First-principles data

C diffusion along the coincidence interface between Ru (0001) and the Ti-terminated (111) face of TiN, matched at 16:13 surface cells, rotated by 13.9°, TiN strained by 0.3% and 0.3% / r2SCAN (remark: this method missed its lab check; an idealized interface) / ΔE_sub of C relative to the most stable C state there 1.71 eV / energy of the C interstitial relative to the lowest-energy C configuration there 0.00 eV
hydrogen interstitial defect in a-In-Ga-O, In/Ga = 2/1, 180-atom sample no. 7, Fermi level at the conduction band minimum, against ½H2 / HSE06 (relaxed in HSE06) (remark: a learned potential made the glass; not checked against measurements) / energy of formation at the most favourable site as a hydroxyl group with two neighbouring trapped electrons (charge -1) 0.55 eV